Within r²SCAN+rVV10, Si$_{2}$H$_{6}$ on β-Si$_{3}$N$_{4}$(0001) with surface coverages of 6.0 NH$_{2}$/nm² and 6.0 NH/nm² (intact molecule, surface coverage 0.67 nm^-2) is found to have a shortest non-bonded adsorbate Si to surface N distance of 3.23 Å, a largest Δd(Si-H) on adsorption of -0.020 Å and a largest change in Si–Si bond distance upon adsorption of 0.008 Å.